| Formula | Symmetry | Case | Method | Remark | Result |
|---|---|---|---|---|---|
| (100) Ti₃VCN surface | Imm2 | 6.1 Å slab | optB88-vdW | - | N(E) within ~0.2 eV of EF 0.822 states/eV per atom |
| (010) Fe₅Co surface | Cmmm | 4.0 Å slab | r²SCAN | - | N(E) within ~0.2 eV of EF 0.951 states/eV per atom; DOS spin polarization near EF -67.69 %; maximum local spin moment 2.986 Bohr magnetons |
| (010) MoFe surface | Cmme | 8.3 Å slab | PBE | - | N(E) within ~0.2 eV of EF 0.847 states/eV per atom; DOS spin polarization near EF -12.55 %; maximum local spin moment 2.647 Bohr magnetons |
| Fe | - | (0001) film, about 10 Å thick | PBEsol | doubtful | N(E) within ~0.2 eV of EF 1.676 states/eV per atom |
| (010) PtNiSi₂ surface | Pmc2₁ | 11.6 Å slab | r2SCAN+rVV10 | - | N(E) within ~0.2 eV of EF 0.469 states/eV per atom |
| TiGeSi | - | (010) film, about 8 Å thick (on the ordered crystal's own axes), with Ta for the outermost Ge | PW91 | - | N(E) within ~0.2 eV of EF 0.727 states/eV per atom |
| LiBi | P4/mmm | (110) surface, 14.2 Å film | PBEsol | - | N(E) within ~0.2 eV of EF 0.433 states/eV per atom |
| GdPt₃ | Pm3̄m | - | r²SCAN | - | N(E) within ~0.2 eV of EF 0.642 states/eV per atom; average vF 4.276 10⁵ m/s; DOS spin polarization near EF 0.78 %; maximum local spin moment 7.005 Bohr magnetons |
| (100) D022-TiGa₃ surface | - | 7.6 Å slab | PBE | - | N(E) within ~0.2 eV of EF 0.771 states/eV per atom |
| Hf₂TaC₃ | Immm | - | LDA | - | N(E) within ~0.2 eV of EF 0.236 states/eV per atom |
| ZrN | P63/mmc | (10-10) surface, 5.5 Å film | PBE | - | N(E) within ~0.2 eV of EF 0.427 states/eV per atom |
| (101̄0) hcp Mg surface | - | 22.0 Å slab | LDA (VWN) | - | N(E) within ~0.2 eV of EF 0.484 states/eV per atom |